{"compound": "rhombohedral CsSmS₂", "space_group": "#166", "method": "r2SCAN+rVV10", "F_vib(50 K) [meV atom⁻¹]": 27, "F_vib(100 K) [meV atom⁻¹]": 21, "F_vib(200 K) [meV atom⁻¹]": -2, "F_vib(298 K) [meV atom⁻¹]": -36, "F_vib(600 K) [meV atom⁻¹]": -185, "F_vib(1000 K) [meV atom⁻¹]": -441}